4H-SiC (space group P63mc), Si on C's site next to vanadium (V, which isn't a vacancy) on Si's site, 4H polytype, charge -1, spin 1, on the quasi-cubic site of C and the quasi-cubic site of Si, about C3v symmetry, nucleus: Si with 4 C at 1.84 to 1.89 Å, 3.18 Å from the atom with the most spin, mean of 6 alike / HSE06 (remark: the isotropic part lacks core polarization) / isotropic ²⁹Si hyperfine coupling a: -7.27 MHz / axial ²⁹Si hyperfine coupling b (A∥ = a + 2b): -0.63 MHz
Si, interstitial Ca atom, charge 0, spin 1, about C3v symmetry, nucleus: Si with 4 Si at 2.36 Å, 7.07 Å from the atom with the most spin, mean of 6 alike / PBEsol on HSE06 geometries (remark: probably depends on the cell's size; rough, as it's sensitive to the k-mesh; the isotropic part lacks core polarization) / isotropic ²⁹Si hyperfine coupling a: -11.0 MHz / axial ²⁹Si hyperfine coupling b (A∥ = a + 2b): -0.05 MHz
beta-Si3N4, C-Si pair (C_N–Si_N), charge +1, spin 1/2, on the N site with 3 Si at a mean 1.73 Å and the N site with 3 Si at a mean 1.73 Å, about C1 symmetry, nucleus: Si with 3 N at 1.71 to 1.72 Å and 1 Si at 2.21 Å, 2.21 Å from the atom with the most spin / DD-PBE0 on HSE06 geometries (remark: this charge is never the stable one; the isotropic part lacks core polarization) / isotropic ²⁹Si hyperfine coupling a: -20.9 MHz / axial ²⁹Si hyperfine coupling b (A∥ = a + 2b): -5.00 MHz